Computed values

- one adsorbed Si atom on an Hf(0001) substrate: DFT-PBEsol nearest Hf neighbor distance at the minimum-energy binding site 2.62 Å, had at the global-minimum site (zero at the clean surface's outermost atom) 1.85 Å, adatom local spin magnetic moment, magnitude, by Hirshfeld analysis at the energetically most favourable site 0.00 Bohr magnetons, energy cost of moving from the fcc to the hcp hollow -0.162 eV